Computed values

We ran rev-vdW-DF2 on cymene adsorbed on Ru(10-15) (cymene: p-cymene) and found that its shortest C–Ru bond length between adsorbate and surface is 2.16 Å, its shortest H–Ru bond length between adsorbate and surface is 1.97 Å and its longest intra-adsorbate C-C bond length is 1.53 Å.